Computed values

We ran BEEF-vdW on rev-vdW-DF2 geometries on an ordered monolayer of the thiol C6HF5S (R-SH → RS* + ½ H2, R = pentafluorophenyl) on Ru(0001) (clean surface) (1-molecule cell, 2.65 molecules/nm²) (remark: not checked against measurements) and found that its work function of the unfunctionalized surface is 5.24 eV.